Calculated properties

- bond cleavage in Ta(NH)Br* yielding TaNBr* + H* on ε-TaN(10-11) terminated by N atoms: rev-vdW-DF2 (remark: this method missed its lab check) activation barrier from the adsorbed reactant 0.77 eV
- Rh(111) with Al in a quarter of its top layer: r2SCAN+rVV10 (remark: the program warned about an electronic state; the slab's magnetism may be an artefact; the added element's arrangement is assumed) work function 5.1 eV
- a-InGaZnO4 (cooling rate 270 K/ps), In atom (bonded to 6 O; 3.59 Å from the defect) at an O vacancy holding one H (charge +1; as H on metal; the missing O was bonded to 2 In, 1 Ga and 1 Zn; nearest metals Ga at 1.8 Å, In at 2.2 Å, In at 2.3 Å, Zn at 2.4 Å and In at 3.6 Å): LAK on r2SCAN geometries (remark: such values missed their lab check, which had only other elements; a learned potential made the glass) quadrupole coupling C_Q of ¹¹⁵In 96 MHz
- clean W(110) surface, MoCl5 adsorbed on a full inhibitor layer of tris(dimethylamino)(methyl)silane (bound by SiMe(NMe2)3 → SiC5H15N2* + C2H6N*; 1.3 per nm²), less one molecule per cell,, 1.48 nm² periodic slab, gas held at 10 Pa: transition-state theory on r2SCAN+rVV10 (remark: not checked against measurements; with estimated vibrations) log10 of the equilibrium fractional coverage by the intact molecule, ignoring reactions (400 °C) 0.0
- process MoOBr2(g) + e⁻ → MoBr2(g) + O⁺(g) + 2e⁻: CCSD(T)//ωB97X-D3(BJ) (remark: not checked against measurements; some of this molecule's thresholds have a large triples correction) thermochemical threshold energy at 0 K 20.28 eV
- a 5-layer stack of WS2 in AbA BcB AbA CaC AbA stacking, sites lettered from the bottom, anions in capitals: r2SCAN+rVV10 (remark: not checked against measurements) computed band gap 1.2 eV
- Ir(CH2CHCH2)(CO)* → Ir(CO)* + CH2CHCH2* step on the Si-terminated IrSi(011) surface, indexed with b < a < c: r2SCAN+rVV10//rev-vdW-DF2 (remark: the same calculation in rev-vdW-DF2 missed its lab check) activation barrier from the adsorbed reactant 0.51 eV
- Langmuir–Hinshelwood step cyclo[C(CHCH2)CHCHCHCH](a) + O(a) → cyclo[C(CHCH)CHCHCHCH](a) + OH(a) over Ru(0001): harmonic transition-state theory on rev-vdW-DF2 (remark: this method missed its lab check on barriers) log10 of the forward rate constant in s⁻¹ (200 °C, per site at unit coverages) -2.8, log10 of the forward rate constant in s⁻¹ (300 °C, per site at unit coverages) 0.0, log10 of the forward rate constant in s⁻¹ (400 °C, per site at unit coverages) 2.0, log10 of the backward rate constant in s⁻¹ (300 °C, per site at unit coverages) 4.1
- gas-phase dissociative ionization e⁻ + Ni(OH)(acac) → Ni(acac) + OH⁺ + 2 e⁻, acac: acetylacetonato: r2SCAN-D4//ωB97X-D3(BJ) (remark: not checked against measurements) thermochemical threshold energy at 0 K 16.69 eV
- CH3O* dissociation to HCHO* + H* on Ni-terminated δ-Ni2Si(100) (cell axes ordered b < a < c): harmonic transition-state theory on r2SCAN+rVV10//rev-vdW-DF2 (remark: the same calculation in rev-vdW-DF2 missed its lab check on barriers) log10 of the forward rate constant in s⁻¹ (200 °C) 3.5, log10 of the forward rate constant in s⁻¹ (300 °C) 5.1, log10 of the forward rate constant in s⁻¹ (400 °C) 6.3, log10 of the backward rate constant in s⁻¹ (300 °C, per site at unit coverages) 9.7
- SiF2N(CH3)2_ads → N(CH3)2_ads + SiF2_ads step on the Ru/Si-terminated surface of CsCl-type RuSi(110): optB88-vdW//rev-vdW-DF2 (remark: not checked against measurements) reaction energy (each species adsorbed separately) 0.87 eV
- Mg/Zr co-doped rocksalt GaN with 16.7% Mg and 16.7% Zr on the cation sites, zero pressure, one Ga32Mg8Zr8N48 SQS: r²SCAN (remark: the same calculation in r2SCAN+rVV10 missed its lab check) energy relative to the wurtzite phase 456.8 meV per formula unit
- MnCp2 adsorbed on hydroxylated α-Al2O3(0001), with 15.3 bridging OH per nm², molecular adsorbate, areal density 0.73 nm⁻²: r2SCAN+rVV10 shortest nonbonded distance from adsorbate H to surface O 2.32 Å, largest change in Mn-C bond length on adsorption 0.095 Å
- GeH4/m-HfO2(-111) (clean surface), molecular adsorbate, areal density 0.76 nm⁻²: rev-vdW-DF2//r2SCAN+rVV10 (remark: not checked against measurements) adsorption energy (negative if bound) -0.37 eV
- 4H-SiC(0001), with one H on each top Si atom, after adsorbing 3.1 HF per nm², surface area of 0.98 nm² per cell: r2SCAN+rVV10 (remark: a rebuilt layer, which a real surface needn't reach; on the hexagonally stacked one of this polytype's two terraces; this method missed its lab check on level shifts) shift of the vacuum level from the unmodified surface (against the potential deep in the slab) 0.11 eV
- shorted SrRuO3(001)/BaTiO3(001)/SrRuO3(001) MFM stack (tetragonal P4mm ferroelectric, SrO electrode termination), 17 cation planes thick, ending in TiO2, cubic perovskite SrRuO3 strained to fit the film, abrupt single-domain model, with Hf in place of all the outermost cations at its top interface: spin-polarized r2SCAN+rVV10 on geometries relaxed without spin (remark: not checked against measurements) energy difference between the polarities (polarized up minus down) 0.04 J/m²
- gas-phase dissociation Ir(NMe2)2⁺ → Ir(NMe2) + NMe2⁺: ωB97M-V//ωB97X-D3(BJ) (remark: not checked against measurements; a ground state's spin is unsure; the ion is taken intact, though it has a lower isomer) dissociation energy at 0 K 4.98 eV
- clean, 2×1-reconstructed (001) face of silicon, gain peak (mostly the Si-H stretch of SiH3 bonded to C) in the infrared difference spectrum (after less before, reacting groups only, field normal to the surface, 20 cm-1 line width) of the step SiH4(g) → SiH3* + H* (at the two atoms of one dimer (bare Si and bare C)), in-plane cell area of 2.4 nm²: r2SCAN+rVV10 (remark: the structure has an imaginary mode, so may not be a minimum; the product may have lower forms) harmonic wavenumber 2229 cm-1
- gas-phase reaction ZnCl(NHtBu) → ZnCl + NHtBu: ωB97M-V//PBE0-D3(BJ) (remark: not checked against measurements) bond dissociation enthalpy at 298 K 317.6 kJ/mol, Gibbs energy of reaction at 298 K and 1 bar 269 kJ/mol, Gibbs energy of reaction at 500 K and 1 bar 234 kJ/mol, Gibbs energy of reaction at 700 K and 1 bar 199 kJ/mol
- gaseous Ni(tfac)2, tfac: trifluoroacetylacetonato: ωB97M-V//PBE0-D3(BJ) (remark: spin-contaminated; a ground state's spin is unsure) energy of the triplet relative to the singlet 1.7 kJ/mol
- wurtzite-type GaN with lanthanum substituted on 16.7% of the cation sites, (0001) film, biaxial strain ε = 0%, one Ga40La8N48 quasirandom cell, lowest-lying unconstrained +P to −P path found, 48 f.u.: HSE06 on r2SCAN+rVV10 geometries computed band gap (at the transition state) 2.6 eV
- Zn5La in P6/mmm, #191, r²SCAN geometry: r2SCAN + SOC + Boltzmann transport with a constant mean free path (remark: not checked against measurements) transverse orbital magnetoresistance Δρ/ρ (averaged over three axes, with field times mean free path at 100 T nm) 1.7 %, transverse orbital magnetoresistance Δρ/ρ (averaged over three axes, with field times mean free path at 1000 T nm) 41 %, longitudinal orbital magnetoresistance Δρ/ρ (averaged over three axes, with field times mean free path at 100 T nm) 0.74 %, longitudinal orbital magnetoresistance Δρ/ρ (averaged over three axes, with field times mean free path at 1000 T nm) 15 %
- ordered Hf0.5Zr0.5O2 in Pc, #7, gallium dopant on a hafnium site (Ga_Hf), polar orthorhombic phase, Hf and Zr in alternate (001) planes, charge 0, spin 1/2, about C1 symmetry, nucleus: Hf with 7 O at 2.02 to 2.36 Å, 2.36 Å from the atom with the most spin: DD-PBE0 on HSE06 geometries (remark: a lower, rearranged state exists; the isotropic part lacks core polarization) isotropic ¹⁷⁷Hf hyperfine coupling a -12.2 MHz, axial ¹⁷⁷Hf hyperfine coupling b (A∥ = a + 2b) -0.43 MHz
- amorphous indium gallium zinc oxide with an atomic ratio of In:Ga:Zn = 2:2:1, Ga atom (neighbours O at 1.89, 1.95, 2.04 and 2.04 Å; H at 1.58 Å; nearest metal Ga at 2.89 Å; 1.58 Å from the defect) at interstitial H (charge -1; as H on metal; nearest metals Ga at 1.6 Å, In at 2.7 Å, Zn at 2.8 Å, In at 3.1 Å and Ga at 3.5 Å): r²SCAN (remark: not checked against measurements; a learned potential made the glass; usually not the lowest form at this charge; includes a lasting rearrangement of the glass; without the cell's charged background, about 0.2 eV higher per unit of positive charge; with the core hole its sign may differ) initial-state Ga 1s binding-energy shift (relative to its element's mean in the defect-free film) 0.00 eV, initial-state Ga 1s binding-energy shift (relative to the same atom without the defect) 0.10 eV